a L12 titanium trialuminide(111) slab (film thickness 9.1 Å) was studied in GGA-PBEsol, where its electronic DOS in a window of about ±0.2 eV centered on the Fermi energy equals 0.424 states/eV per atom.
Within AM05, a GaIn₂P₂As(101̄0) slab in P3̄m1, trigonal (film thickness 9.9 Å) is found to have an electronic DOS in a window of about ±0.2 eV centered on the Fermi energy of 0.250 states/eV per atom.
The (101) surface of Ti3Nb2Ru5 in P4/mmm (12.0 Å film) was studied in r²SCAN, where its electronic DOS in a window of about ±0.2 eV centered on the Fermi energy equals 0.392 states/eV per atom.
Within r²SCAN, a tin arsenide(100) slab in I4mm, tetragonal (film thickness 5.9 Å) is found to have an electronic DOS in a window of about ±0.2 eV centered on the Fermi energy of 0.634 states/eV per atom.
Within r²SCAN+SOC, AuPd₄Nb₅ in P4/mmm, tetragonal is found to have an electronic DOS in a window of about ±0.2 eV centered on the Fermi energy of 0.766 states/eV per atom.
Within r²SCAN, a NiInO₃(001) slab in Pnma, orthorhombic (film thickness 10.2 Å) is found to have an electronic DOS in a window of about ±0.2 eV centered on the Fermi energy of 0.159 states/eV per atom, a spin polarization P close to the Fermi level of 98.50 % and a highest spin moment of any atom of 0.940 μ_B.
Within DFT-LDA, NiPt₂Co in Pmm2, orthorhombic is found to have an electronic DOS in a window of about ±0.2 eV centered on the Fermi energy of 1.215 states/eV per atom, a mean Fermi speed of 2.814 10⁵ m/s, a spin polarization P close to the Fermi level of -55.74 % and a highest spin moment of any atom of 1.859 μ_B.
Within r²SCAN+SOC, a ZnPtRhTi(100) slab in I4̄m2, tetragonal (film thickness 10.0 Å) is found to have an electronic DOS in a window of about ±0.2 eV centered on the Fermi energy of 0.694 states/eV per atom.
a CaSr₄Ba(110) slab in P4/mmm, tetragonal (film thickness 10.0 Å) was studied in GGA-PBEsol (remark: doubtful: the cells may differ in a second way, such as a distortion that only some of them made, so their differences needn't come from the stated change), where its electronic DOS in a window of about ±0.2 eV centered on the Fermi energy equals 1.284 states/eV per atom.
a GaRh₂La₂(110) slab in Cmce, orthorhombic (film thickness 10.1 Å) was studied in vdW-DF2, where its electronic DOS in a window of about ±0.2 eV centered on the Fermi energy equals 0.929 states/eV per atom.
A (111) film of In₃Yb (thickness ≈ 8 Å, Pb substituted for the outermost In) was studied in LDA+SOC (remark: doubtful), where its electronic DOS in a window of about ±0.2 eV centered on the Fermi energy equals 2.383 states/eV per atom.
Within r²SCAN+rVV10, the (101) surface of Sc3Ni2Ga in P4/mmm (12.0 Å film) is found to have an electronic DOS in a window of about ±0.2 eV centered on the Fermi energy of 0.586 states/eV per atom.
Within r²SCAN, the (101) surface of VO2 in I4/m (8.1 Å film) is found to have an electronic DOS in a window of about ±0.2 eV centered on the Fermi energy of 0.124 states/eV per atom, a spin polarization P close to the Fermi level of 99.76 % and a highest spin moment of any atom of 1.486 μ_B.
A (0001) film of Ir3Rh (about 11 Å thick, with Co for the outermost Ir) was studied in DFT-LDA, where its electronic DOS in a window of about ±0.2 eV centered on the Fermi energy equals 1.444 states/eV per atom, its spin polarization P close to the Fermi level equals -19.68 % and its highest spin moment of any atom equals 1.770 μ_B.
Within HSE, a PdSrSi₃(100) slab in I4mm, tetragonal (film thickness 6.4 Å) (remark: doubtful) is found to have an electronic DOS in a window of about ±0.2 eV centered on the Fermi energy of 0.331 states/eV per atom.
Pt₂RhB in Pmmn, orthorhombic was studied in r²SCAN+SOC, where its electronic DOS in a window of about ±0.2 eV centered on the Fermi energy equals 0.622 states/eV per atom.
a V₂Sc(101) slab in I4/mmm, tetragonal (film thickness 9.0 Å) was studied in rev-vdW-DF2, where its electronic DOS in a window of about ±0.2 eV centered on the Fermi energy equals 1.160 states/eV per atom.
a PdWNb₆(100) slab in I4/mmm, tetragonal (film thickness 9.2 Å) was studied in r²SCAN, where its electronic DOS in a window of about ±0.2 eV centered on the Fermi energy equals 1.036 states/eV per atom.
Within GGA-PBEsol, a Tl₃Sr(111) slab in Pm3̄m, cubic (film thickness 14.1 Å) is found to have an electronic DOS in a window of about ±0.2 eV centered on the Fermi energy of 0.606 states/eV per atom.
a Ni₂Co₂Ru(100) slab in C2/m, monoclinic (film thickness 3.6 Å) was studied in HSE, where its electronic DOS in a window of about ±0.2 eV centered on the Fermi energy equals 0.403 states/eV per atom, its spin polarization P close to the Fermi level equals -30.86 % and its highest spin moment of any atom equals 2.141 μ_B.
Within GGA-PBEsol, a Zr₆N₅(110) slab in C2/m, monoclinic (film thickness 13.9 Å) is found to have an electronic DOS in a window of about ±0.2 eV centered on the Fermi energy of 0.445 states/eV per atom.
Within BEEF-vdW, an Al₅Co₆Ta(010) slab in Cmmm, orthorhombic (film thickness 18.3 Å) is found to have an electronic DOS in a window of about ±0.2 eV centered on the Fermi energy of 0.577 states/eV per atom, a spin polarization P close to the Fermi level of 19.12 % and a highest spin moment of any atom of 0.381 μ_B.
a CoIr₂Ru₃(101̄0) slab in P3̄m1, trigonal (film thickness 6.9 Å) was studied in GGA-PBEsol, where its electronic DOS in a window of about ±0.2 eV centered on the Fermi energy equals 1.360 states/eV per atom, its spin polarization P close to the Fermi level equals -1.83 % and its highest spin moment of any atom equals 1.403 μ_B.
a lithium ozonide(100) slab in Imm2, orthorhombic (film thickness 8.2 Å) was studied in r²SCAN, where its electronic DOS in a window of about ±0.2 eV centered on the Fermi energy equals 0.405 states/eV per atom.